According to r²SCAN ΔSCF on r²SCAN+rVV10 geometries, a Ga atom (in C2H6Ga; bonded to 2 C, and to 2 O of the surface) of reacted GaMe3 (split into C2H6Ga (on O) and CH3 (on Ga)) on amorphous InGaZnO4 surface at a coverage of 6.9 OH per nm² (coverage 0.86 per nm²) (remark: its lab check passed, but had no case like this; one small patch, and a learned potential made the glass; the surface is metastable, as it has a lower form; other products may be lower) has a Ga 2p3/2 core-level shift with respect to the substrate line of 0.05 eV, an initial-state Ga 2p3/2 chemical shift referenced to the substrate signal of -0.06 eV and a final-state contribution to the Ga 2p3/2 core-level shift relative to the substrate peak of 0.11 eV.
At the r²SCAN ΔSCF on r²SCAN+rVV10 geometries level, a surface Ga atom (bonded to 4 N; 2.7 Å below the surface's top heavy atom; one of 6 alike) of GaN(10-10), with one NH2 on each top Ga and one H on each top N (remark: its lab check passed, but had no case like this) shows a Ga 2p3/2 core-level shift with respect to the substrate line of 0.22 eV, an initial-state Ga 2p3/2 chemical shift referenced to the substrate signal of 0.07 eV and a final-state contribution to the Ga 2p3/2 core-level shift relative to the substrate peak of 0.15 eV.